First-principles data

C12H20CoN2O12 [P-1, triclinic] was studied in r2SCAN+U+rVV10, where its average QTAIM atomic volume of N equals 9.2 Å3, its average QTAIM atomic volume of H equals 3.2 Å3, its average QTAIM atomic volume of Co equals 9.2 Å3, its average QTAIM atomic volume of C equals 9.2 Å3 and its average QTAIM atomic volume of O equals 16.6 Å3. Within DFT (r2SCAN), Bi2Ge3O9 [P63/m] is found to have an average QTAIM atomic volume of Bi of 19.6 Å3, an average QTAIM atomic volume of Ge of 8.0 Å3 and an average QTAIM atomic volume of O of 15.9 Å3. Within r2SCAN+rVV10, Zn2KRbBr6 [C2/c, monoclinic] is found to have an average QTAIM atomic volume of Rb of 29.6 Å3, an average QTAIM atomic volume of K of 22.6 Å3, an average QTAIM atomic volume of Zn of 13.7 Å3 and an average QTAIM atomic volume of Br of 41.0 Å3. Mg3Ir2Ga7 [C2/c] was studied in DFT (r2SCAN), where its average QTAIM atomic volume of Mg equals 6.5 Å3, its average QTAIM atomic volume of Ir equals 27.1 Å3 and its average QTAIM atomic volume of Ga equals 19.4 Å3. AlPd5Ni2 [Pbam, orthorhombic] was studied in DFT (r2SCAN), where its average QTAIM atomic volume of Ni equals 11.1 Å3, its average QTAIM atomic volume of Pd equals 16.5 Å3 and its average QTAIM atomic volume of Al equals 5.6 Å3. Al2Ir2Mn2TaZr [P-4m2, tetragonal] was studied in DFT (r2SCAN), where its average QTAIM atomic volume of Zr equals 12.9 Å3, its average QTAIM atomic volume of Ta equals 13.9 Å3, its average QTAIM atomic volume of Mn equals 13.4 Å3, its average QTAIM atomic volume of Ir equals 27.0 Å3 and its average QTAIM atomic volume of Al equals 8.0 Å3. RhRbIO6 [P312, trigonal] was studied in DFT (r2SCAN), where its average QTAIM atomic volume of Rb equals 27.1 Å3, its average QTAIM atomic volume of Rh equals 11.2 Å3, its average QTAIM atomic volume of I equals 9.1 Å3 and its average QTAIM atomic volume of O equals 15.2 Å3. Zn2PtTi3 [P4mm, tetragonal] was studied in DFT (r2SCAN), where its average QTAIM atomic volume of Ti equals 12.7 Å3, its average QTAIM atomic volume of Pt equals 21.5 Å3 and its average QTAIM atomic volume of Zn equals 16.9 Å3. SnRh3CaSi [P-6m2, hexagonal] was studied in DFT (r2SCAN), where its average QTAIM atomic volume of Ca equals 14.3 Å3, its average QTAIM atomic volume of Rh equals 21.0 Å3, its average QTAIM atomic volume of Sn equals 17.9 Å3 and its average QTAIM atomic volume of Si equals 13.0 Å3. Within DFT (r2SCAN), HfFeRbS3 [P-1, triclinic] is found to have an average QTAIM atomic volume of Rb of 26.8 Å3, an average QTAIM atomic volume of Fe of 12.3 Å3, an average QTAIM atomic volume of Hf of 12.5 Å3 and an average QTAIM atomic volume of S of 28.5 Å3. Sr3Ca2Au [Immm] was studied in DFT (r2SCAN), where its average QTAIM atomic volume of Sr equals 31.4 Å3, its average QTAIM atomic volume of Ca equals 62.2 Å3 and its average QTAIM atomic volume of Au equals 53.5 Å3. Within DFT (r2SCAN), CuIr2Ge [Fm-3m, cubic] is found to have an average QTAIM atomic volume of Ir of 16.6 Å3, an average QTAIM atomic volume of Cu of 9.4 Å3 and an average QTAIM atomic volume of Ge of 10.7 Å3. Within r2SCAN+U, ZnPu2F8 [C2/m] is found to have an average QTAIM atomic volume of Zn of 8.7 Å3, an average QTAIM atomic volume of Pu of 17.8 Å3 and an average QTAIM atomic volume of F of 14.6 Å3. GdFeSb3 [Pbcm] was studied in DFT (r2SCAN), where its average QTAIM atomic volume of Gd equals 18.8 Å3, its average QTAIM atomic volume of Fe equals 13.3 Å3 and its average QTAIM atomic volume of Sb equals 29.4 Å3. Ba2SiO2S2 [P21/m] was studied in DFT (r2SCAN), where its average QTAIM atomic volume of Ba equals 25.2 Å3, its average QTAIM atomic volume of Si equals 4.0 Å3, its average QTAIM atomic volume of O equals 17.2 Å3 and its average QTAIM atomic volume of S equals 33.0 Å3. Cu3Ba7 [P6_3mc, hexagonal] was studied in DFT (r2SCAN), where its average QTAIM atomic volume of Ba equals 43.8 Å3 and its average QTAIM atomic volume of Cu equals 44.7 Å3. C10H6Cl2N2S2 [P-1, triclinic] was studied in r2SCAN+rVV10, where its average QTAIM atomic volume of C equals 8.9 Å3, its average QTAIM atomic volume of H equals 5.8 Å3, its average QTAIM atomic volume of N equals 16.3 Å3, its average QTAIM atomic volume of S equals 25.5 Å3 and its average QTAIM atomic volume of Cl equals 29.2 Å3. Au4Ir3RhLa8 [R-3m, rhombohedral] was studied in DFT (r2SCAN), where its average QTAIM atomic volume of La equals 22.7 Å3, its average QTAIM atomic volume of Rh equals 30.2 Å3, its average QTAIM atomic volume of Ir equals 31.9 Å3 and its average QTAIM atomic volume of Au equals 34.8 Å3. AgPd2Ba5 [I4/mcm, tetragonal] was studied in DFT (r2SCAN), where its average QTAIM atomic volume of Ba equals 35.3 Å3, its average QTAIM atomic volume of Pd equals 36.1 Å3 and its average QTAIM atomic volume of Ag equals 51.7 Å3. Within DFT (r2SCAN), Ir3NaB2 [P6/mmm, hexagonal] is found to have an average QTAIM atomic volume of Na of 8.2 Å3, an average QTAIM atomic volume of Ir of 18.9 Å3 and an average QTAIM atomic volume of B of 6.6 Å3. Within DFT (r2SCAN), CuSc3Ge3 [C2/m, monoclinic] is found to have an average QTAIM atomic volume of Sc of 11.9 Å3, an average QTAIM atomic volume of Cu of 15.7 Å3 and an average QTAIM atomic volume of Ge of 24.6 Å3. Within DFT (r2SCAN), AlCu4 [I4/m, tetragonal] is found to have an average QTAIM atomic volume of Cu of 13.2 Å3 and an average QTAIM atomic volume of Al of 7.0 Å3. Within DFT (r2SCAN), IrCo3 [Imm2, orthorhombic] is found to have an average QTAIM atomic volume of Co of 10.4 Å3 and an average QTAIM atomic volume of Ir of 16.0 Å3. Within r2SCAN+rVV10, Au4Ba3Sb4 [C2/m, monoclinic] is found to have an average QTAIM atomic volume of Ba of 27.7 Å3, an average QTAIM atomic volume of Au of 28.1 Å3 and an average QTAIM atomic volume of Sb of 30.6 Å3. Within DFT (r2SCAN), CrSbS [P2_13, cubic] is found to have an average QTAIM atomic volume of Cr of 11.9 Å3, an average QTAIM atomic volume of Sb of 26.2 Å3 and an average QTAIM atomic volume of S of 22.2 Å3. ThGe2 [Cmmm, orthorhombic] was studied in DFT (r2SCAN), where its average QTAIM atomic volume of Th equals 23.1 Å3 and its average QTAIM atomic volume of Ge equals 23.7 Å3. Within DFT (r2SCAN), In2Ir4CaGe4 [I-42m, tetragonal] is found to have an average QTAIM atomic volume of Ca of 14.3 Å3, an average QTAIM atomic volume of Ir of 22.1 Å3, an average QTAIM atomic volume of In of 19.1 Å3 and an average QTAIM atomic volume of Ge of 16.9 Å3. Within DFT (r2SCAN), Fe9Zr2Sc [R-3m, rhombohedral] is found to have an average QTAIM atomic volume of Sc of 11.3 Å3, an average QTAIM atomic volume of Zr of 14.5 Å3 and an average QTAIM atomic volume of Fe of 14.6 Å3. Zn7Co [Fm-3m, cubic] was studied in DFT (r2SCAN), where its average QTAIM atomic volume of Co equals 13.4 Å3 and its average QTAIM atomic volume of Zn equals 13.3 Å3. K4Ac3PuS8 [R-3m] was studied in r2SCAN+rVV10, where its average QTAIM atomic volume of K equals 21.7 Å3, its average QTAIM atomic volume of Ac equals 25.0 Å3, its average QTAIM atomic volume of Pu equals 21.6 Å3 and its average QTAIM atomic volume of S equals 36.6 Å3. Within DFT (r2SCAN), ZnAu11Sr [C2/m, monoclinic] is found to have an average QTAIM atomic volume of Sr of 17.9 Å3, an average QTAIM atomic volume of Au of 19.8 Å3 and an average QTAIM atomic volume of Zn of 11.5 Å3. SnFe5 [Cmmm, orthorhombic] was studied in DFT (r2SCAN), where its average QTAIM atomic volume of Fe equals 12.3 Å3 and its average QTAIM atomic volume of Sn equals 17.5 Å3.